First-principles data

Formula	Space group	System	Theory	Remark	Result
α-Al2O3	-	complex formed by yttrium incorporated on the aluminum sublattice and yttrium incorporated on the aluminum sublattice, charge +1, spin 1/2, about C1 symmetry, nucleus: Al with 6 O at 1.80 to 2.01 Å, 1.97 Å from the atom with the most spin	HSE06 hybrid DFT	the isotropic part lacks core polarization	²⁷Al isotropic hyperfine coupling constant -16.1 MHz; axial part b of the aluminum-27 hyperfine interaction (A∥ = A_iso + 2b) -0.52 MHz
TaC	Fm-3m	free-standing 0.45 nm thick (100) film, 2 atomic layers	r2SCAN meta-GGA	this method missed its lab check on elements' work functions	Φ 3.14 eV
amorphous indium zinc oxide with an atomic In:Zn ratio of 1:5	-	In atom (bonded to 5 O; 2.87 Å from the defect) at an O vacancy (charge 0; the missing O was bonded to 2 In and 2 Zn; nearest metals In at 1.7 Å, Zn at 1.9 Å, Zn at 2.1 Å, In at 2.9 Å and Zn at 3.2 Å)	r2SCAN meta-GGA	not checked against measurements; a learned potential made the glass; it may ionize in a larger cell; with the core hole its sign may differ	In 1s BE shift (initial state only) vs. mean In BE of the defect-free film 0.39 eV; In 1s binding energy shift without final-state effects, relative to the same atom in the absence of the defect 0.08 eV
homogeneous gas reaction PtCl2(CO)2 + GeH2 → Pt(GeH2Cl)Cl(CO)2 (bond insertion)	-	-	r2SCAN-D4//ωB97X-D3(BJ)	the same calculation in ωB97M-V missed its lab check on transition metals' reaction enthalpies	ΔH_rxn at 298 K -272.1 kJ/mol
aqueous H3PO4 etching of the Si–O bond in Si(C(CH3)3)(OH)2-OSiH3, a cluster model of a low-κ film or silane monolayer	-	associative attack at 1 molar etchant, with 3 more water molecules included explicitly	PBE0-D3(BJ)/SMD//B3LYP-D4	this method missed its lab check	Gibbs energy of activation at 25 °C taken as the largest increase from the reactants or any preceding minimum 97.6 kJ/mol; log10 of the per-bond transition state theory rate in s⁻¹ at 25 °C in 1 M etchant -4.3
aqueous equilibrium [WO3(OH)]⁻ + C6H6O ⇌ [WO2(C6H5O)(OH)2]⁻	-	ligand, in any protonation state: phenolate	ωB97M-V/SMD//B3LYP-D4 with 12 explicit outer waters plus a DLPNO-CCSD(T) correction found without them	not checked against measurements, and ωB97M-V/SMD's mean absolute error on binding constants is 2.5 log units	log_10 K (25 °C) -2.2
antiparallel bilayer of H-WTe2 on PtS2 sliding from AbC AcA to AbC BaB stacking	-	anion positions in capital letters, lowest plane first, strained to remove the lattice mismatch	rev-vdW-DF2	not checked against measurements	unit cell length a 3.539 Å; change in electrostatic potential difference across the slab (vacuum above minus vacuum below) -200.8 mV; switchable P_2D (half the absolute change in vertical dipole per area) 0.889 pC/m
clean Si(111) 2×2, adatom/rest-atom reconstructed	-	surface Si atom (bonded to 3 Si, and to Mo of the adsorbate; 1.2 Å below the adsorbate-free surface's top heavy atom) beside reacted MoO2Cl2 (split into ClMoO2 (on Si) and Cl (on Si)), θ = 0.65 nm⁻²	r2SCAN+rVV10	the real surface's full reconstruction is left out; other products may be lower	minimum bond distance r_min(Si–Si) 2.37 Å; maximum Si–Si bond length 2.39 Å; Si–Mo(ads) bond length 2.47 Å
the aqueous cleavage of the Si-Si bond of SiH2(SiH3)-SiH3 (a cluster model of silicon) by HF2⁻	-	no further explicit waters, etchant at 1 mol/L, associative path	ωB97M-V/C-PCM//B3LYP-D4	this method missed its lab check; in ωB97M-V/SMD it lies below a neighboring minimum, so is no barrier from that side; with so few waters the separated reactants lie too high, so the etchant seems too reactive	G(TS2) − G(separated reactants) for the Si–Si bond-breaking step at 25 °C 73.4 kJ/mol; TS3 free energy referenced to the free reactants (H transfer, 25 °C) 73.2 kJ/mol
zinc-blende ZnS	-	sulfur-on-zinc antisite defect, N↑ − N↓ equivalent to 1 μB at q = +1 and 0 μB at q = 0	HSE06 hybrid DFT	-	mass-weighted displacement ΔQ between charge states +1 and 0 4.22 amu^½ Å; maximum atomic displacement between charge states +1 and 0 0.59 Å
wurtzite GaN with Ca on 16.7% of the cation sites and Nb on 8.33% of the cation sites	-	stress-free, one quasi-random Ga36Ca8Nb4N48 cell, uniform polarization reversal through the layered hexagonal structure	r2SCAN+rVV10	not checked against measurements	energy barrier for polarization reversal 320.8 meV per formula unit; total energy change on polarization reversal with the dopant configuration frozen 17.0 meV per formula unit; ½ΔP on switching, c-axis component 122.9 μC/cm2
amorphous InGaZnO4 surface carrying 6.9 × 10¹⁴ OH/cm²	-	band of the Si-O stretch of OH bonded to Si (mixed with the Si-O stretch of O bonded to Ga and Si; one mode per cell) at the reacting site after the step O-Si(SiCl3)Cl2* + H2O → O-Si(SiCl3)Cl(OH)* + HCl (earlier: Si2Cl6 binds at O-H and loses Cl as HCl; SiCl3 = trichlorosilyl), in-plane cell area of 1.2 nm²	r2SCAN+rVV10	not checked against measurements; one small patch, and a learned potential made the glass; the product may have lower forms	absolute IR intensity A per cell (E-field perpendicular to the surface) 0.0 km/mol
monoclinic HfO2	P21/c	Lu on Hf's site next to a vacancy of O, charge 0, spin 1/2, on the O site with 3 Hf at a mean 2.08 Å, about C1 symmetry, nucleus: Lu with 6 O at 2.13 to 2.27 Å, part of the defect, 4.05 Å from the atom with the most spin	DD-PBE0 on HSE06 geometries	-	spin-up minus spin-down electron count in the atom's Voronoi cell 0.155 electrons
amorphous 1:2:1 indium-gallium-zinc oxide	-	Zn atom (bonded to 4 O at 1.93 to 2.12 Å), non-defective cell, melt-quench realization 6	r2SCAN with semicore states	such values missed their lab check; a learned potential made the glass	⁶⁷Zn quadrupole coupling C_Q (eQV_zz/h) 43.0 MHz
gas-phase reaction MoO2Br2 + PH3 → MoO2(PH2)Br + HBr	-	-	transition-state theory with Eckart tunneling on PW6B95-D3(BJ)//ωB97X-D3(BJ)	the same calculation in ωB97M-V missed its lab check on rates	log10 k at 100 °C (high-pressure limit, k in cm³ molecule⁻¹ s⁻¹) -29.8; log10 k at 200 °C (high-pressure limit, k in cm³ molecule⁻¹ s⁻¹) -26.3; log10 k at 300 °C (high-pressure limit, k in cm³ molecule⁻¹ s⁻¹) -24.0; log10 k at 400 °C (high-pressure limit, k in cm³ molecule⁻¹ s⁻¹) -22.3
Au at the Mo(110)/TiN(001) coincidence interface	-	one solute per 0.84 nm² of interface, lattice-matched at 12:10 surface cells with a 26.2° twist, mismatch strain of -1.9% and -4.1% taken up by TiN	r2SCAN meta-GGA	this method missed its lab check; an idealized interface, with no sites tried inside the TiN; the fracture surfaces are metastable	Rice-Wang change in cleavage work per impurity atom (negative when embrittling), impurity left on the Mo side of the cleaved interface -1.33 eV; ΔW_sep (solute on the Mo fracture surface) -0.25 J/m²
elementary step *SiCl2F2 → *SiClF2 + *Cl on the Ni/Si-terminated (010) facet of NiSi in the cell setting with b < a < c	-	-	harmonic transition-state theory on RPBE//rev-vdW-DF2	the reactant is unbound in this method, so this means little	log10 of the rate constant of the forward reaction in s⁻¹ at 200 °C 4.8; log10 of the rate constant of the forward reaction in s⁻¹ at 300 °C 6.1; log10 of the rate constant of the forward reaction in s⁻¹ at 400 °C 7.0
the aqueous cleavage of the Si-N bond of SiF3-N(SiH3)2 (a cluster model of silicon nitride) by acid hydrolysis with H3O⁺	-	6 further explicit waters, etchant at 1 mol/L, associative path	PBE0-D3(BJ)/SMD//B3LYP-D4	this method missed its lab check; probably too high, as the hydronium must stay beside the bond; ωB97M-V's Si-N barriers are far below those from measured etch rates	Gibbs energy of activation at 25 °C taken as the largest increase from the reactants or any preceding minimum 42.6 kJ/mol; log10 of the per-bond transition state theory rate in s⁻¹ at 25 °C in 1 M etchant 5.3
the aqueous equilibrium [Zn(C10H13N2O8)]⁻ ⇌ [Zn(C10H12N2O8)]²⁻ + H⁺	-	ligand, in any protonation state: ethylenediaminetetraacetate	ωB97M-V/SMD//B3LYP-D4 with no outer waters and a literature proton hydration energy	this method missed its lab check; the method's mean absolute error on like measurements is 4.1 log units	acidity constant pK_a at 25 °C 1.5; ΔG°_rxn(25 °C) 8.6 kJ/mol
layered hexagonal (held flat) AlN with Zn on 8.33% of the cation sites and Sn on 8.33% of the cation sites	-	stress-free, one quasi-random Al40Zn4Sn4N48 cell	HSE06 on r2SCAN+rVV10 geometries	not checked against measurements	VBM relative to wurtzite, aligned at the anions 0.70 eV; CBM relative to wurtzite CBM (aligned at the anions) 0.52 eV
antipolar orthorhombic (Pbca) HfO2 with La on 6.25% of the cation sites, compensating vacancies on 1.56% of the O sites and uncompensated vacancies on 1.56% of the O sites	-	stress-free, one quasi-random Hf30La2O62 cell	r2SCAN+rVV10	-	mean Bader charge on La atoms 2.04 e; mean Bader charge on Hf atoms 2.69 e; mean Bader charge on O atoms -1.37 e
4H-SiC	P63mc	Ti on Si's site next to interstitial H, 4H polytype, charge 0, spin 1/2, on the quasi-cubic site of Si, about Cs symmetry, nucleus: Ti with 1 H at 1.78 Å and 5 C at 1.98 to 2.55 Å, part of the defect and with the most spin	DD-PBE0 on HSE06 geometries	transition-metal guests' couplings missed their lab check; this charge is never the stable one; much of the isotropic part may be the PAW potential's error; the orbital term is left out, and may be large	⁴⁷Ti isotropic hyperfine coupling constant 32.8 MHz
zinc-blende SiGe	F-43m	silver incorporated on the silicon sublattice, ordered alloy, total magnetic moment 1 μB for q = 0 and 2 μB for q = -1	HSE06 hybrid DFT	the spin is unsure; such barriers missed their lab check, and real ones can be far lower	Marcus electron-capture barrier, q = 0 0.75 eV
hexagonal La2O3	-	hafnium incorporated on the lanthanum sublattice, total magnetic moment 1 μB for q = 0 and 0 μB for q = -1, metastable configuration at q = 0	DD-r2SCAN	one charge is never the lowest (negative U)	mass-weighted displacement ΔQ between charge states 0 and -1 2.49 amu^½ Å; maximum atomic displacement between charge states 0 and -1 0.09 Å